r²SCAN ΔSCF on r²SCAN+rVV10 geometries gives a surface Co atom (bonded to H and 9 Co, and to P of the adsorbate; 0.1 Å above the adsorbate-free surface's top heavy atom; one of 2 alike) beside reacted PH3 (split into PH2 (on Co) and H (on Co)) on bare Co(0001) (coverage 1.19 per nm²) (remark: its lab check passed, but had no case like this; other products may be lower; about the mean of a spin-split line) a core-level Co 2p3/2 binding-energy shift (relative to the substrate's own line) of -0.03 eV, an initial-state part of the Co 2p3/2 shift (relative to the substrate's own line) of -0.15 eV and a final-state (screening) part of the Co 2p3/2 shift (relative to the substrate's own line) of 0.12 eV.

RPBE ΔSCF on r²SCAN+rVV10 geometries predicts that a surface Co atom (bonded to 5 Si, and to O of the adsorbate; 0.5 Å below the adsorbate-free surface's top heavy atom) beside reacted O3 (split into 2 × O (on Si) and O (on Co and Si)) on adsorbate-free (111) surface of CoSi₂ with Si/Co/Si as its top three atomic layers (coverage 0.91 per nm²) (remark: its lab check passed, but had no case like this; other products may be lower) has a core-level Co 2p3/2 binding-energy shift (relative to the substrate's own line) of -0.46 eV.